First-principles data

- Mg1 N4 Sc2 Sn1 (space group Pmm2, no. 25): WC directional harmonic mean hole mass ⟨1/mh*⟩⁻¹ 0.233 m_0